## Au3CsO2 (No. 164), ε_biax = -1.5% in the (10-10) plane
PBE results
mean atomic volume: 28.5 Å^3/atom

## ordered MoS0.25Se1.25Te0.5 (No. 6), -2.25% [010] uniaxial strain, lateral dimensions fixed
LDA results
harmonic average of the effective mass of holes over crystal directions: 1.149 mₑ